Calculated properties

Task: estimate the MACE-MPA-0 (machine-learned potential) result for a tungsten dopant on an aluminum site (next to 8 Al and 4 Ti) in HfGa2-type TiAl₂ (1/16 substitution).
Answer: substitution energy E_sub 0.85 eV

Task: estimate the GGA-PBEsol result for a sulfur dopant on an oxygen site in cubic Ra₂ScPtO₆ [Fm3̄m] (1/24 substitution).
Answer: substitution energy E_sub 3.16 eV

Task: estimate the BEEF-vdW result for a hafnium dopant on a scandium site in tetragonal ScCuGa₂ [P4/mmm] (1/8 substitution) (remark: doubtful: it includes the strain energy of another functional's geometry).
Answer: substitution energy E_sub 0.19 eV

Task: estimate the r2SCAN+D3(BJ)-ATM result for P substituting for Te in K2PtTe2 [C2/m] (1 in 14) (remark: doubtful: it includes the strain energy of another functional's geometry).
Answer: substitution energy E_sub 1.23 eV

Task: estimate the HSE result for a molybdenum dopant on a selenium site (site 2 of 2) in 3R-gallium(II) selenide (1/14 substitution) (remark: doubtful: it includes the strain energy of another functional's geometry).
Answer: substitution energy E_sub 5.53 eV

Q: What does vdW-DF3-opt1 give for an aluminum dopant on a mercury site (site 2 of 2) in tetragonal Hg₂SnSiAs₄ [I4̄] (1/8 substitution) (remark: doubtful: it includes the strain energy of another functional's geometry)?
A: The substitution energy E_sub is -0.49 eV.

Q: What does PET-OMat-S (machine-learned potential) give for Sb substituting for Te in Cu2Al2S3Te [C2] (1 in 4)?
A: The substitution energy E_sub is 1.32 eV.

Q: What does r2SCAN-L give for an iodine dopant on a sulfur site (4-fold site) in Chevrel-phase Mo₃S₄ (1/16 substitution) (remark: doubtful: it includes the strain energy of another functional's geometry)?
A: The substitution energy E_sub is 0.93 eV.

Task: estimate the optB88-vdW result for a tantalum dopant on a zirconium site in orthorhombic ZrW₂O₈ (zirconium tungstate) [Pmn2₁] (1/4 substitution) (remark: doubtful: it includes the strain energy of another functional's geometry).
Answer: substitution energy E_sub 2.64 eV

Task: estimate the r²SCAN result for Sn substituting for Lu in Lu2Si2O7 [C2/m] (1 in 6).
Answer: substitution energy E_sub 7.28 eV

Q: What does HSE give for an aluminum dopant on a zinc site in hexagonal YRh₂Zn₃ [P6/mmm] (1/18 substitution)?
A: The substitution energy E_sub is -0.86 eV.

Q: What does PBEsol+D3(BJ) give for a bismuth dopant on a germanium site in tetragonal Na₂BeGeSe₄ [I4̄] (1/4 substitution) (remark: doubtful: it includes the strain energy of another functional's geometry)?
A: The substitution energy E_sub is 1.50 eV.